{"compound": "NiTiTeO₆", "space_group": "P3̄1c", "method": "r2SCAN+U", "electron density-of-states effective mass [m_0]": 1.4, "effective density of states for electrons at room temperature [cm⁻³]": 4.3e+19, "energy difference from the first conduction band to the next with the same spin [eV]": 0.03, "effective mass of holes [m_0]": 3.6, "hole DOS effective mass [m_0]": 12, "effective density of states for holes at room temperature [cm⁻³]": 9.8e+20}
{"compound": "Sr2CoMoO6", "space_group": "P-1", "method": "r2SCAN+U", "electron density-of-states effective mass [m_0]": 2.7, "effective density of states for electrons at room temperature [cm⁻³]": 1.1e+20, "energy difference from the first conduction band to the next with the same spin [eV]": 0.22, "effective mass of holes [m_0]": 4.8, "hole DOS effective mass [m_0]": 7.1, "effective density of states for holes at room temperature [cm⁻³]": 4.8e+20}
{"compound": "TlThBr₅", "space_group": "Immm", "method": "r2SCAN+rVV10", "electron density-of-states effective mass [m_0]": 2.4, "effective density of states for electrons at room temperature [cm⁻³]": 9.2e+19, "gap to the next-higher conduction band [eV]": 0.27, "effective mass of holes [m_0]": 0.82, "hole DOS effective mass [m_0]": 1.9, "effective density of states for holes at room temperature [cm⁻³]": 6.6e+19}
{"compound": "BaPdP₂O₇", "space_group": "Pnma", "method": "r2SCAN", "electron density-of-states effective mass [m_0]": 10, "effective density of states for electrons at room temperature [cm⁻³]": 8e+20, "gap to the next-higher conduction band [eV]": 0.00, "effective mass of holes [m_0]": 1.1, "hole DOS effective mass [m_0]": 6.2, "effective density of states for holes at room temperature [cm⁻³]": 3.8e+20}
{"compound": "Rb3AcBi2O6", "space_group": "P-3m1", "method": "r2SCAN", "electron density-of-states effective mass [m_0]": 1.5, "effective density of states for electrons at room temperature [cm⁻³]": 4.5e+19, "gap to the next-higher conduction band [eV]": 0.68, "effective mass of holes [m_0]": 2.2, "hole DOS effective mass [m_0]": 5.2, "effective density of states for holes at room temperature [cm⁻³]": 2.9e+20}
{"compound": "Li₃CaReN₃", "space_group": "R3̄", "method": "r2SCAN", "electron density-of-states effective mass [m_0]": 3.2, "effective density of states for electrons at room temperature [cm⁻³]": 1.4e+20, "gap to the next-higher conduction band [eV]": 0.10, "effective mass of holes [m_0]": 1.5, "hole DOS effective mass [m_0]": 4.1, "effective density of states for holes at room temperature [cm⁻³]": 2.1e+20}
{"compound": "K₂CdBe₂S₄", "space_group": "C2/m", "method": "r2SCAN", "electron density-of-states effective mass [m_0]": 4.0, "effective density of states for electrons at room temperature [cm⁻³]": 2e+20, "gap to the next-higher conduction band [eV]": 1.13, "effective mass of holes [m_0]": 0.88, "hole DOS effective mass [m_0]": 2.1, "effective density of states for holes at room temperature [cm⁻³]": 7.5e+19}
{"compound": "YCuW₂O₈", "space_group": "P1̄", "method": "r2SCAN", "electron density-of-states effective mass [m_0]": 3.1, "effective density of states for electrons at room temperature [cm⁻³]": 1.4e+20, "gap to the next-higher conduction band [eV]": 0.50, "effective mass of holes [m_0]": 3.8, "hole DOS effective mass [m_0]": 3.6, "effective density of states for holes at room temperature [cm⁻³]": 1.7e+20}